Calculated properties

Formula	Symmetry	experiment	Theory	Bulk modulus [GPa]
Ta2V3Ni	R-3m	-	r²SCAN	217
RhTiSi	#189	-	r²SCAN	205
Pd4Au3Ge	I4/mmm	-	r²SCAN	164
cotunnite HfO2	Pnma	bulk modulus 340 GPa (PbCl2 type)	r²SCAN	251
Sr2FeHfO6	P4/mmm	-	r2SCAN+U	167
ScRuCuZn	Pmmm	-	r²SCAN	143
Zn2Ni9Cr	#123	-	r²SCAN	194
In2CoO4	#227	-	r2SCAN+U	157
GaZn3Sc4	#166	-	r²SCAN	84
Ga4Ca3O9	#35	-	r²SCAN	104
Ga2Zn2Ir3	#166	-	r²SCAN	188
La4BiSb2Te	P2/m	-	r2SCAN+rVV10	58
AuMg5	#63	-	r²SCAN	46
ZnSr2Ge3	#194	-	r²SCAN	52
HfYAs2	#166	-	r²SCAN	106
Sn3Mn2O8	#12	-	r2SCAN+U	131